First-principles data

diamond (C), +2% (001) biaxial strain, out-of-plane dimension fixed
functional: PBEsol
strain energy Es: 16.01 meV atom⁻¹
⟨σ∥⟩ (tension positive): 22.33 GPa